TiNBr in R-3m, No. 166, constrained to the ZrNBr lattice | r2SCAN+D3(BJ) | C11 81.44 GPa | C12 15.12 GPa | C33 -1.76 GPa | C44 5.81 GPa
C10H8Cl2CuI2N2 in P-1, No. 2, +1% uniaxial strain parallel to [100] | HSE06+D3(BJ) | calculated band gap Eg 3.0 eV
Rb2SI4 in I4/mmm, No. 139 | PBEsol | E_form -1.0 eV/atom
magnesium cadmium zinc sulfide (Mg2CdZnS4) in P3m1, No. 156, P3m1 configuration, 10% heteroatomic pairs | HSE06 | mass per unit volume 3.250 g/cm³ | average nearest-neighbour interatomic distance 2.427 Å | lattice parameter a 4.001 Å | lattice parameter c 26.14 Å
Rh2MnIn in P4/mmm, spins parallel | WC | largest single-site spin moment (m_max) 3.708 Bohr magnetons
intermetallic Ta3Au in Cmmm, No. 65, at a pressure of 8 GPa | HSE12s | polycrystalline shear wave velocity 1.891 km s⁻¹ | elastic Debye temperature θD 246.7 K
Mg4CdHgZn2Se8 in Pm, No. 6 | r2SCAN | E_form -1.1 eV/atom
C10H4F2O2Se in Pnma, No. 62 | HSE06+D3 | mass per unit volume 2.019 g/cm³ | average nearest-neighbour interatomic distance 1.265 Å | lattice parameter a 20.16 Å | b lattice parameter 11.44 Å | lattice parameter c 3.894 Å | mean distance d_avg of the 2 nearest atoms from the Se site 1.850 Å
scandium chromium carbide (ScCr4C4) in I4/m, No. 87, at a pressure of 4 GPa | SevenNet-0 (machine-learned potential) | average volume per atom 10 Å3/atom
La2Ni4CoSi3 in P-4m2 | PBEsol+DMFT | largest long-lived d-shell local moment in the paramagnetic state 1.444 Bohr magnetons | maximum short-time (τ = 0) d-shell moment 1.798 Bohr magnetons
intermetallic TiHfCr in Imma, No. 74 | PBEsol+DMFT | largest long-lived d-shell local moment in the paramagnetic state 0.643 Bohr magnetons | maximum short-time (τ = 0) d-shell moment 2.134 Bohr magnetons | quasiparticle mass enhancement 1/Z 1.308
Na2H4InO4Cl in P4/nmm, No. 129 | DD-RSH-CAM | calculated minimum direct band gap 7.669 eV
InAlW2O8 in P-3m1 | r2SCAN (remark: doubtful: two programs disagree under PBEsol) | extinction coefficient at 193 nm 1.234
intermetallic Co3Au3Ag2 in Pm, No. 6, constrained to the Co3Au3In2 lattice | PBEsol | density of states within about 0.4 eV of the Fermi energy 1.177 states/eV per atom | largest single-site spin moment (m_max) 1.893 Bohr magnetons
iron lead germanide (FePbGe) in Pbcm, No. 57 | r2SCAN | mass per unit volume 9.803 g/cm³ | average nearest-neighbour interatomic distance 2.698 Å | lattice parameter a 6.585 Å | b lattice parameter 6.599 Å | lattice parameter c 5.234 Å
barium lead manganese oxide (BaPbMnO4) in I4mm, No. 107 | r2SCAN (remark: doubtful: the result may have an error that comes from the set-up or the analysis) | largest single-site spin moment (m_max) 2.539 Bohr magnetons